Within HSE06, Pt<sub>6</sub>Zn<sub>3</sub>Al<sub>2</sub>Ga (Cmmm) is found to have an energy of formation of -0.9 eV per atom.
Co<sub>2</sub>AuSn (P4/mmm) was studied in MACE-MPA-0 (machine-learned potential) (remark: without LO-TO splitting), where its top optical phonon equals 192 cm⁻¹.
Cd5SSeTe3 (R3m) was studied in Stillinger-Weber (force field), where its shear modulus (Hill average) equals 24.21 GPa, its Young's modulus (Hill average) equals 62.08 GPa, its elastic constant C11 equals 81.33 GPa, its elastic constant C12 equals 31.53 GPa, its elastic constant C13 equals 28.88 GPa and its elastic constant C33 equals 86.63 GPa.
KIBr<sub>2</sub> (P6<sub>3</sub>/mmc) was studied in vdW-DF-cx, where its calculated band gap equals 1.9 eV.